{"formula": "Ag2CuAsO4", "sg": "P1", "xc": "r2SCAN+rVV10", "ρ [g/cm3]": 6.59, "formation energy with respect to competing phases [meV/atom]": 72, "crystal binding energy relative to isolated atoms [eV/atom]": 3.88}
{"formula": "PbZrO4", "sg": "I4_1/a", "xc": "r2SCAN", "ρ [g/cm3]": 8.24, "formation energy with respect to competing phases [meV/atom]": 47, "crystal binding energy relative to isolated atoms [eV/atom]": 5.62}